DFT results

According to GGA-PBEsol, Co₂VMg (space group P4/mmm) has a magnetic moment per atom of 0.24 μB/atom.

At the r2SCAN+SOC level, the (100) surface of SrCuPtGe2 (space group I-4m2) (12.9 Å film) shows a DOS within ~0.2 eV of EF of 0.434 states/eV per atom.

According to HISS, CdCu₂SiS₂Se₂(110) surface (space group Fmm2) (film thickness 11.1 Å) has a calculated direct gap Eg,dir of 1.989 eV.

At the HSE12s level, ordered LaIn₀.₂₅Ga₀.₇₅(112̄0) surface (space group R3̄m) (film thickness 5.3 Å) (remark: doubtful: the cells may differ in a second way, such as a distortion that only some of them made, so their differences needn't come from the stated change) shows a DOS within ~0.2 eV of EF of 0.754 states/eV per atom.

At the r²SCAN level, Al₄PtPd₅Ca₂ (space group Cmmm) shows a K0 of 120 GPa.

According to r2SCAN+rVV10, a nanosheet of Pt₂MnSe₆ has a largest local magnetic moment (spin contribution) of 3.348 Bohr magnetons.

According to HSE, ordered Hf₀.₂Zr₀.₄Ti₀.₄N (space group I4mm) has a DOS within ~0.4 eV of EF of 0.338 states/eV per atom.

According to LDA, Rb3KZn2Pb2 (space group Pm) has a calculated bandgap of 0.00 eV.

At the GGA-PBEsol level, a neutral calcium antisite on the lanthanum site (CaLa) in FeLaCa₂O₆ (space group R3̄) (40-atom supercell, elemental reference states) (remark: not the ground state) shows a formation energy E_f of 2.71 eV.

At the PBEsol+U level, fluorite NpO₂(110) surface (film thickness 7.5 Å) shows a largest local magnetic moment (spin contribution) of 3.096 Bohr magnetons.

At the BEEF-vdW level, rhenium substituting for molybdenum (ReMo) (site 1 of 2) in Mo₃W₄Ta (space group Pmmm) (substituted fraction x = 1/12) shows a DOS within ~0.4 eV of EF of 0.473 states/eV per atom.

According to GGA-PBEsol, a (100) film of Ag4Zn5 (about 8 Å thick ({110} on the underlying cubic axes), with Mg for the outermost Ag) has a work function Φ of 3.71 eV.

At the PET-MAD-S 1.6 (machine-learned potential) level, the (010) surface of CaTiF6 (space group C2/m) (11.6 Å film) shows a surface energy of 0.57 J m-2.

According to GGA-PBEsol, Bi₂InTi₅ (space group I4/mcm) has a formation energy of -0.23 eV/atom.

According to v2-sregTM, a (0001)-oriented slab of Ru₃Ta (thickness ~9 Å, Co replacing the outermost Ru atoms) (remark: doubtful) has a work function Φ of 4.63 eV.

According to r2SCAN-L, bcc V(111) surface (film thickness 7.7 Å) has a DOS within ~0.2 eV of EF of 1.531 states/eV per atom.

According to LDA, Se substituting for Te in W3MoS7Te (space group P3m1) (1 in 4) has a calculated largest eigenvalue gap in the neighborhood of the Fermi level of 0.426 eV and a calculated occupied-unoccupied gap of 0.426 eV.

At the r²SCAN level, ordered Zr₀.₅Ti₀.₅Mn₂(101̄0) surface (space group P3̄m1) (film thickness 8.3 Å) (remark: doubtful: it includes the strain energy of another functional's geometry) shows a surface energy of 2.67 J m-2.

At the r²SCAN level, bismuth substituting for antimony (BiSb) (9-fold site) in Pd₆BaSb₄ (space group P6̄m2) (substituted fraction x = 1/12) shows a lattice constant a of 7.728 Å, a c of 4.372 Å, an average distance from the dopant site to its 9 nearest neighbors of 2.894 Å and a change in average atomic volume of 1.049 %.

According to r²SCAN, Mg substituting for Ti in TiAl2 (space group I41/amd) (25% Mg) has a DOS within ~0.4 eV of EF of 0.397 states/eV per atom.

According to GGA-PBEsol, HgTl₂SiTe₄ (space group I4̄2m) has a volume of 30.3 Å³ per atom.

According to GGA-PBEsol, a (100)-oriented slab of Pd₇ScGe₂ (about 8 Å thick, orientation given in the ordered crystal's axes, with nickel in place of the outermost palladium) (remark: doubtful: the cells may differ in a second way, such as a distortion that only some of them made, so their differences needn't come from the stated change) has a work function Φ of 4.40 eV.

At the GGA-PBEsol level, copper substituting for cadmium (CuCd) (site 2 of 2) in HgCd₂Mg₃S₆ (space group Cm) (substituted fraction x = 1/6) shows a M_tot per cell of 0.999 Bohr magnetons and a largest local magnetic moment (spin contribution) of 0.331 Bohr magnetons.

According to LDA, Cu₂MnMgS₄ (space group I4̄2m) (remark: doubtful: it includes the strain energy of another functional's geometry) has a formation energy of -0.62 eV/atom.

At the r2SCAN+rVV10 level, gallium substituting for indium (GaIn) (5-fold site) in In₂Cd₃O₆ (space group R3m) (substituted fraction x = 1/6) shows a calculated largest eigenvalue gap in the neighborhood of the Fermi level of 0.428 eV and a calculated occupied-unoccupied gap of 0.428 eV.

At the PET-OMAD-S (machine-learned potential) level, Cu₄BaAs₂(101̄0) surface (space group R3̄m) (film thickness 6.0 Å) shows a surface energy of 0.85 J m-2.

According to GGA-PBEsol, CuPdSr₂As₄(110) surface (space group Amm2) (film thickness 7.9 Å) has a surface energy of 0.81 J m-2.

At the HSE level, SnTa₈(100) surface (space group I4/mmm) (film thickness 19.6 Å) shows a DOS within ~0.2 eV of EF of 0.730 states/eV per atom.

According to HSE, calcium substituting for barium (CaBa) in BaSe₂S (space group P4̄2₁m) (substituted fraction x = 1/8) (remark: doubtful: it includes the strain energy of another functional's geometry) has an energy of substitution of 0.95 eV.

According to HSE, a neutral Al vacancy (site 1 of 4) in ScInAl2N4 (space group P3m1) (48-atom cell) has a M_tot per cell of 3 Bohr magnetons and a largest local magnetic moment (spin contribution) of 0.713 Bohr magnetons.

According to r²SCAN, RhMg₂(001) surface (space group Cmcm) (film thickness 13.4 Å) has a DOS within ~0.2 eV of EF of 0.339 states/eV per atom.

At the HSE12 level, Cd₂PbSe₃(010) surface (space group C2/c) (film thickness 6.2 Å) shows a calculated bandgap of 1.27 eV.